DFT results

Crystal	Symmetry	Case	Functional	Remark	Result	experiment
ordered W0.5Mo0.5S2	-	2D sheet, uniaxial ε = +1.6% along the shortest lattice translation	HSE06@PBE	-	electron affinity (EA) 3.7 eV	-
Ge2Y2Te5	P-3m1	[1-100] axis strained uniaxially by -1.5%	rev-vdW-DF2	-	directionally averaged hole effective mass (harmonic mean) 0.343 m₀; strain energy per atom 1.314 meV per atom; uniaxial tensile stress (negative in compression) -0.900 GPa	-
PbSi4C5	P3m1	-	GFN1-xTB (tight binding)	without LO-TO splitting	highest phonon wavenumber at q = 0 (without LO–TO splitting) 867 1/cm	-
MnTe	Fm-3m	-	r²SCAN	not the ground state	DOS at the Fermi level 0.370 states/eV per atom; average vF 6.496 10⁵ m/s; spin polarization ratio near the Fermi energy 13.86 %; maximum spin magnetic moment on a single atom 4.379 μB	MnTe (NiAs type, P63/mmc): ordered moment = 5 μB (for Mn)
MgGaInO4	R3m	+1% axial strain along [0001] at fixed cross-section	GGA-PBEsol	-	CBM effective mass 0.24 m₀	-
Sb2S3	C2/m	[100] axis strained uniaxially by -1.5%	SevenNet-0+D3(BJ) (machine-learned potential)	-	strain energy per atom 0.707 meV per atom; uniaxial tensile stress (negative in compression) -0.665 GPa	-
InNbC2	P63mc	-3% biaxial strain in the (0001) plane	PET-MAD-S 1.6+D3(BJ) (machine-learned potential)	-	cell volume per atom 15 Å^3/atom	-
TaVO4	I-4m2	-	GGA-PBEsol	-	net magnetic moment μ 0.3 Bohr magnetons per atom	-